First-principles data

1. tetragonal ZrO2 (P42/nmc) with cation sites 12.5% occupied by V and 3.12% vacant as charge compensation, stress-free, one quasi-random Zr27V4O64 cell: DFT (LDA) (remark: the same calculation in r2SCAN+rVV10 missed its lab check; the tetragonal cell is distorted, and is tetragonal only on average) average clamped static dielectric constant 30.5, lowest eigenvalue of the clamped static dielectric tensor 21.7, intermediate principal clamped static permittivity ε^S 32.3, maximum principal static dielectric constant, strain-clamped 37.5
2. aluminium nitride (space group P63mc, #186), threading dislocation of pure edge character (Burgers vector a), Burgers vector 1/3⟨11-20⟩, line along [0001], glide plane (1-100), core structure: open 10 ring, dipole array with cores 18 Å apart: DFT (r2SCAN) (remark: not checked against measurements; microscopy shows another core structure) smallest Al-N bond distance in the core region 1.74 Å, maximum Al–N bond length at the dislocation core 2.08 Å